We ran DFT-PBE on monoclinic Cs4V2S5 (cesium vanadium sulfide) (space group Cm) and found that its highest spin magnetic moment among all atomic sites is 2.078 Bohr magnetons.